{"formula": "BaCo8P4", "sg": "I4/m", "xc": "r²SCAN", "bulk modulus [GPa]": 152}
{"formula": "Er2HoTe6Tl3", "sg": "C2/m, #12", "xc": "r2SCAN+rVV10", "electron effective mass [m_e]": 0.54}
{"formula": "Pd2Te3Ti", "sg": "P2_1/m, #11", "xc": "r2SCAN+rVV10", "plasma frequency [eV]": 2.56, "rms Fermi velocity [×10⁵ m/s]": 2.93, "resistivity times mean free path [×10⁻¹⁶ Ω m²]": 24.8, "lowest plasma frequency [eV]": 1.60, "highest plasma frequency [eV]": 3.57, "resistivity times mean free path along best axis [×10⁻¹⁶ Ω m²]": 13.4}
{"formula": "Mg30MnNiO32", "sg": "P4/mmm, #123", "xc": "r2SCAN+U", "effective density of valence states at 300 K [per cm³]": 4.6e+20, "distance to the next valence band of its spin [eV]": 0.00, "distance to the valence top of the other spin [eV]": 1.37}
{"formula": "Ag2PoS3", "sg": "Cc, #9", "xc": "r²SCAN", "nearest neighbours (Ag–S) [Å]": 2.49, "nearest neighbours (Po–S) [Å]": 2.50}
{"formula": "α-gold monoselenide", "xc": "r2SCAN+rVV10", "colour CIELAB (L*)": 69, "colour CIELAB (a*)": 1, "colour CIELAB (b*)": 3, "colour CIELAB (C*)": 3}
{"formula": "C3Ti4", "sg": "R-3m, #166", "xc": "r²SCAN", "permittivity at 633 nm (ε1)": 6.2, "permittivity at 633 nm (ε2)": 20}
{"formula": "GdI2LaO2", "sg": "P4mm, #99", "xc": "r2SCAN+rVV10", "magnetic moment [μB/atom]": 0.00}
{"formula": "Br6CaGeRb2", "sg": "Fm-3m, #225", "xc": "r2SCAN+rVV10", "energy above hull [meV/atom]": 57, "cohesive energy [eV/atom]": 3.33, "density [g/cm³]": 3.68}
{"formula": "C3Ta2Y2", "sg": "C2/m, #12", "xc": "r²SCAN", "states at the Fermi level [per eV per atom]": 0.43}
{"formula": "Co2Er5Te2", "sg": "Cmcm, #63", "xc": "r²SCAN", "electrons per atom (filled shells, Te 5p)": 4.5, "band centre from the Fermi level (filled shells, Te 5p) [eV]": -4.05}
{"formula": "LaYCo2Si4", "sg": "Pm", "xc": "r²SCAN", "elastic constant (C44) [GPa]": 84.6, "elastic constant (C55) [GPa]": 70.5, "elastic constant (C66) [GPa]": 74.1, "elastic constant (C15) [GPa]": -9.0, "elastic constant (C25) [GPa]": 16.5, "elastic constant (C35) [GPa]": -11.7}
{"formula": "BIrRu2Zr", "sg": "P4/mmm, #123", "xc": "r²SCAN", "interband ε2 (3 eV)": 36, "interband ε2 (5 eV)": 12}
{"formula": "GaSc2Zn2", "sg": "Cmmm, #65", "xc": "r²SCAN", "nearest neighbours (Zn–Zn) [Å]": 2.47, "nearest neighbours (Zn–Ga) [Å]": 2.66, "nearest neighbours (Sc–Zn) [Å]": 2.87}
{"formula": "InPt6Sc5", "sg": "Immm, #71", "xc": "r²SCAN", "wavelength (dip in reflectance) [nm]": 420, "reflectance (dip in reflectance) [%]": 25}
{"formula": "AgPd8Y3", "sg": "R3m, #160", "xc": "r²SCAN", "nearest neighbours (Pd–Pd) [Å]": 2.65, "nearest neighbours (Y–Pd) [Å]": 2.98, "nearest neighbours (Pd–Ag) [Å]": 3.04}
{"formula": "CaGaMg", "sg": "P-62m, #189", "xc": "r²SCAN", "formation energy [eV/atom]": -0.39}
{"formula": "Be2Cm2GeO7", "sg": "P-421m", "xc": "r²SCAN", "volume [Å³/atom]": 11.6}
{"formula": "AuSbV6", "sg": "Pm-3, #200", "xc": "r²SCAN", "magnetic moment [μB/atom]": 0.00}
{"formula": "NaNi2S3", "sg": "P-3m1", "xc": "r²SCAN", "formation energy [eV/atom]": -0.67}
{"formula": "CaYGa", "sg": "Cmcm", "xc": "r²SCAN", "field gradient Vzz (Ca) [×10²¹ V/m²]": -1.53, "field gradient's asymmetry (Ca)": 0.97, "quadrupole coupling size (Ca) [MHz]": 1.51, "highest NQR line (Ca) [MHz]": 0.291, "field gradient Vzz (Y) [×10²¹ V/m²]": 4.87, "field gradient's asymmetry (Y)": 0.54}
{"formula": "Ga2PdZr2", "sg": "P4/mbm, #127", "xc": "r²SCAN", "electrons per atom (filled shells, Zr 4d)": 3.0, "band centre from the Fermi level (filled shells, Zr 4d) [eV]": -1.90, "electrons per atom (filled shells, Pd 4d)": 9.1, "band centre from the Fermi level (filled shells, Pd 4d) [eV]": -3.43, "electrons per atom (filled shells, Ga 4s)": 1.1, "band centre from the Fermi level (filled shells, Ga 4s) [eV]": -6.89}
{"formula": "BiMnO6Rh", "sg": "P4_2nm, #102", "xc": "r2SCAN+U", "mean Bader charge (Bi) [e]": 2.55, "mean Bader charge (Mn) [e]": 1.99, "mean Bader charge (Rh) [e]": 1.62, "mean Bader charge (O) [e]": -1.03}
{"formula": "ScHfZr2P4", "sg": "P2/m", "xc": "r²SCAN", "unscreened plasma energy of free electrons [eV]": 5.38, "least unscreened plasma energy over polarisations [eV]": 5.17, "lowest plasmon [eV]": 18.83, "sunlight absorbed by an opaque piece [%]": 45, "daylight through a 10 nm film [%]": 44, "width of hyperbolic range [eV]": 0.00}